Computed values

* Rb3ErP2O8 (P-3m1), Cs substituting for Rb (12-fold site), 16.7% Cs: PBEsol lattice parameter along the a axis 5.705 Å, unit cell dimension c 8.011 Å, mean distance between the dopant and its 12 nearest neighbours 3.345 Å, volumetric strain based on volume per atom 0.996 %